DFT results

Compound  Space group  Case  Functional  Remark  Result
Ge$_8$SSe$_3$Te$_4$  Pm  neutral V$_{Te}$ (site 1 of 4), 32-site supercell  HSE06  -  computed widest gap near the Fermi level 0.670 eV; computed gap between filled and empty levels 0.670 eV
RbGaBiH  P3m1  neutral V$_{Bi}$, 36-atom cell, chemical potentials of the pure elements  r2SCAN+D3(BJ)-ATM  doubtful  formation energy 2.56 eV
Nb$_2$TiMoC$_4$  I$\bar{4}$m2  (1 0 0) facet, 8.8 Å thick film  HSE06  -  work function 3.73 eV
Ni$_3$Zn$_2$B  C2/m  -  HSE06  -  density of states within about 0.4 eV of the Fermi level 0.287 states/eV per atom